First-principles data

compound	space group	method	magnetization M [Bohr magnetons per atom]
NaHfON	P21/m	r²SCAN+rVV10	0.0